Calculated properties

We ran PBE on a freestanding sheet of Al₂SeS (isotropic in-plane strain of +1%) and found that its electron affinity is 3.94 eV.

When a freestanding sheet of GaTe is calculated with HSE06@PBE, the electron affinity is 3.54 eV.

When a sheet of WSSe is calculated with PBE (remark: doubtful), the electron affinity is 3.19 eV.

When a freestanding sheet of W₂SnS₅Se is calculated with r2SCAN+rVV10 (remark: doubtful), the electron affinity is 5.37 eV.

When a freestanding sheet of TaOBrI is calculated with r2SCAN, the electron affinity is 4.05 eV.

We ran r2SCAN on a freestanding sheet of PtSSe (remark: doubtful) and found that its electron affinity is 4.87 eV.

When a freestanding sheet of BAs is calculated with PBE, the electron affinity is 4.16 eV.

When a sheet of Bi2Se3 (+1.6% biaxial strain in its plane) is calculated with PBEsol, the electron affinity is 4.67 eV.

We ran HSE06 on a sheet of WMoS2Se2 (remark: doubtful) and found that its electron affinity is 3.57 eV.

When a freestanding sheet of ZrSn₂S₆ (isotropic in-plane strain of -0.5%) is calculated with HSE06@PBE, the electron affinity is 5.37 eV.

We ran HSE06@PBE on a freestanding sheet of WMoSe₃Te (uniaxial strain of +0.75% parallel to the shortest primitive vector) (remark: doubtful) and found that its electron affinity is 3.53 eV.

We ran PBEsol+SOC on a sheet of SnLaSbTe4 (remark: doubtful) and found that its electron affinity is 5.64 eV.

We ran r2SCAN+D3(BJ) on a sheet of InS and found that its electron affinity is 4.29 eV.

We ran LDA on a sheet of GeBi2Se4 (remark: doubtful) and found that its electron affinity is 4.93 eV.

We ran rev-vdW-DF2 on a sheet of As and found that its electron affinity is 3.97 eV.

We ran HSE06 on a sheet of As3In2GaSe6Te3 (on the lattice of Sb3In2GaSe6Te3) (remark: doubtful) and found that its electron affinity is 4.17 eV.

We ran PBE+D3(BJ) on a sheet of SnSe2 and found that its electron affinity is 5.20 eV.

When a freestanding sheet of PtS₂ is calculated with optB88-vdW, the electron affinity is 4.74 eV.

We ran PBE on a sheet of SiF4 and found that its electron affinity is 4.06 eV.

When a freestanding sheet of SnS₂ (isotropic in-plane strain of +4%) is calculated with HSEsol, the electron affinity is 5.21 eV.

When a freestanding sheet of SnTe (in-plane uniaxial ε = +1.5%, ⊥ shortest lattice translation) is calculated with PBE (remark: doubtful: the k-points may have missed a band edge, or a crossing of bands), the electron affinity is 3.51 eV.

When a freestanding sheet of Sn₂Pb₂P₂IBr is calculated with LDA (remark: doubtful), the electron affinity is 4.59 eV.

We ran PBE on a freestanding sheet of WMoS₄ and found that its electron affinity is 4.16 eV.

We ran HSE06 on a freestanding sheet of MgPbO₂ (remark: doubtful) and found that its electron affinity is 1.82 eV.

We ran revPBE on a freestanding sheet of Ti₂S₃Se (uniaxial strain of +2% parallel to the shortest primitive vector) and found that its electron affinity is 5.72 eV.

When a freestanding sheet of BaSb₂Te₄ is calculated with PBEsol, the electron affinity is 4.56 eV.

When a freestanding sheet of GeBiGaSe₄ is calculated with HSE06@PBE, the electron affinity is 4.61 eV.

We ran PW91 on a freestanding sheet of GeSe (isotropic in-plane strain of +1.5%) and found that its electron affinity is 3.57 eV.

We ran PBEsol on a freestanding sheet of MgI₂ and found that its electron affinity is 2.77 eV.

When a sheet of PdSeO3 (+3% biaxial strain in its plane) is calculated with HSE06, the electron affinity is 3.61 eV.

When a freestanding sheet of SnPtSe₄ is calculated with r2SCAN, the electron affinity is 4.74 eV.

When a freestanding sheet of GeBiSbTe₄ is calculated with HSE06 (remark: doubtful), the electron affinity is 4.21 eV.